First-principles data

An O atom (in C6H20HfN3O3Sn; bonded to H and Hf; one of 2 alike) of the adsorbed product of the step Hf-O-H* + Sn(NMe2)4 → Hf-O-Sn(NMe2)3* + HNMe2 (earlier: HfCl4 binds at O-H and loses Cl as HCl, then H2O replaces the grafted group's Cl with OH, releasing HCl (three times)) on low-cristobalite SiO2 (101) facet terminated by single silanols at 4.9/nm² (coverage 0.61 per nm²) was studied in PBEsol ΔSCF on r2SCAN+rVV10 geometries (remark: not checked against measurements; the product may have lower forms), where its O 1s binding energy shift relative to O bonded to 2 H in gas-phase H2O equals -2.47 eV.
Within HSE06 ΔSCF on r2SCAN geometries, an O atom (neighbours Zn at 1.95 Å (which has 4 O), Zn at 1.98 Å (4 O), In at 2.09 Å (5 O), In at 2.24 Å (6 O)) in a-InGaZnO4 at a low density of 5.24 g/cm³ (defect-free, quenched sample 6) (remark: not checked against measurements; a learned potential made the glass) is found to have a core-electron binding energy shift ΔCEBE of O 1s from the O mean in the defect-free film of -0.24 eV.
Pd_Zr in monoclinic zirconium oxide (charge 0, atom: O with 3 Zr at 2.07 to 2.13 Å, 2.9 Å from the defect) was studied in HSE06 ΔSCF on r2SCAN geometries (remark: such values missed their lab check), where its ΔE_B(O 1s) relative to the same site in the perfect lattice equals -0.69 eV and its O 1s core-level shift with respect to the site-averaged pristine bulk value equals -0.45 eV.
Mo_Al in α-aluminium oxide (charge +3, atom: O with 1 Mo at 1.83 Å and 3 Al at 1.94 to 2.15 Å, 1.8 Å from the defect) was studied in HSE06 ΔSCF on r2SCAN geometries (remark: such values missed their lab check), where its ΔBE(O 1s) vs. defect-free bulk equals 2.33 eV.
An O atom (bonded to 2 Si at 1.77 to 1.79 Å and 1 Al at 1.91 Å; 4.6 Å from the defect's centre; 0.4 Å into the amorphous Al2O3 from the interface) at an O vacancy (charge +2; 0.6 Å into the amorphous Al2O3 from the interface) in a stack of Al2O3 on SiO2 (both amorphous) was studied in PBEsol ΔSCF on HSE06 geometries (remark: atoms' shifts narrowly missed their lab check; one small model of the interface), where its O 1s core-level shift relative to the same atom in the defect-free structure equals 2.90 eV, its O 1s core-level shift in the initial-state approximation, with respect to the same atom in the absence of the defect equals 3.07 eV and its final-state (screening) contribution to the O 1s binding energy shift relative to the same atom in the defect-free structure equals -0.17 eV.
Within HSE06 ΔSCF on r2SCAN geometries, an O atom (neighbours Ga at 1.81 Å (which has 4 O), Ga at 1.81 Å (4 O); 2.89 Å from the defect) at an O vacancy (charge 0; the missing O was bonded to 3 Ga; nearest metals Ga at 1.4 Å, Ga at 1.5 Å, Ga at 2.3 Å, Ga at 3.2 Å and Ga at 3.6 Å) in amorphous Ga2O3 (remark: not checked against measurements; a learned potential made the glass) is found to have a core-electron binding energy shift ΔCEBE of O 1s from the O mean in the defect-free film of -0.82 eV.
Within LAK ΔSCF on r2SCAN geometries, an O atom (neighbours Zn at 1.94 Å (which has 5 O), In at 2.04 Å (6 O), In at 2.18 Å (4 O); 3.98 Å from the defect) at an O vacancy (charge 0; the missing O was bonded to 2 In, 1 Ga and 1 Zn; nearest metals Ga at 1.6 Å, In at 1.8 Å, Zn at 2.3 Å, In at 2.7 Å and In at 3.5 Å) in amorphous mixed oxide of indium, gallium and zinc in the atomic proportions 5:1:6 (remark: not checked against measurements; a learned potential made the glass) is found to have a core-electron binding energy shift ΔCEBE of O 1s from the O mean in the defect-free film of -0.36 eV.